Computed values

Hf substitutional at the Mo site of freestanding single-layer 2H-MoS₂ by rev-vdW-DF2 (remark: not checked against measurements) -> E^f[D^0] with hcp Hf and bcc Mo as reservoirs -0.13 eV
Nb on W's site beside N on S's site in free-standing monolayer 2H-WS2 by rev-vdW-DF2 (remark: a lower bound, as the guest's own compounds aren't counted; not checked against measurements) -> formation energy of the neutral defect in the W-rich limit, with Nb and N chemical potentials taken from bcc Nb and gaseous N₂ -0.46 eV, formation energy of the neutral defect in the S-rich limit, with Nb and N chemical potentials taken from bcc Nb and gaseous N₂ -1.71 eV
substitutional Sn on the N site (Sn_N) in freestanding monolayer h-BN by DFT-HSE06 (remark: depends on the cell's size; a lower bound, as the guest's own compounds aren't counted; not checked against measurements) -> uncharged-defect formation energy (B-rich, μ_Sn from bulk α-Sn) 5.95 eV, uncharged-defect formation energy (N-rich, μ_Sn from bulk α-Sn) 8.62 eV
B substitutional at the Te site of freestanding single-layer 2H-MoTe₂ by r2SCAN+rVV10 (remark: not checked against measurements) -> formation energy when neutral (from α-B and solid Te) 2.48 eV
Te on Se's site in free-standing monolayer 2H-MoSe2 by rev-vdW-DF2 (remark: a lower bound, as the guest's own compounds aren't counted; not checked against measurements) -> ΔH_f(q = 0), Mo-rich, Te referenced to its elemental solid -0.22 eV, ΔH_f(q = 0), Se-rich, Te referenced to its elemental solid 0.70 eV
adjacent V_W–H_ad pair in a free-standing 2H-WSe₂ monolayer by DFT-HSE06 (remark: not checked against measurements) -> formation energy when neutral (from H2 gas and bcc W) 5.77 eV
Se-doped Janus 2H-WSSe monolayer, Se on the W sublattice, free-standing by r2SCAN+rVV10 (remark: not checked against measurements) -> formation energy when neutral (from solid Se and bcc W) 5.67 eV
Cl on S's site in free-standing monolayer MoSSe (Janus 2H) by DFT-HSE06 (remark: not checked against measurements) -> formation energy of the neutral defect, referenced to Cl₂ gas and α-S 1.22 eV